Cd2SSe (#115) (uniaxial strain ∥ [100]: +1%) was studied in PBE, where its volume per atom equals 28.0 Å³ per atom.
Within PBE, a sheet of Mg2SnBr6 (+1.6% biaxial strain in its plane) is found to have an electron affinity χ of 3.39 eV.
cubic Rb3Bi (#225) (uniaxial strain ∥ [110]: +1.6%) was studied in RPBE, where its calculated electronic band gap equals 0.00 eV.
Within PBEsol+D3, K4Na4SiGe3As8 (#5) is found to have a hole effective mass (harmonic mean over directions) of 1.331 m_e.
MnFePtNi (#25) (ε_biax = -1% in the (001) plane) was studied in LDA, where its net spin moment equals 0.00 μ_B/atom.
Within Stillinger-Weber (force field), 10H-ZnS (P63mc) (+1.6% biaxial strain in the (10-10) plane, other dimensions held) is found to have an elastic strain energy of 4.961 meV/atom and a mean in-plane stress σ∥ (positive = tensile) of 2.379 GPa.
Within HSE03, Ba2TiZrO6 (#123) (at 12 gigapascals) is found to have a calculated direct band gap of 3.238 eV.
Within PBEsol, indium monoantimonide (#12) is found to have a lattice constant a of 4.991 Å, a cell length b of 3.945 Å, a lattice parameter c of 5.363 Å, a density of 7.472 g/cm3, a mean nearest-neighbour distance of 3.181 Å and a lattice angle β of the conventional cell of 95.17 deg. Experiment gives InSb (zincblende, F-43m) a density of 5774 kg/m³ (300 K).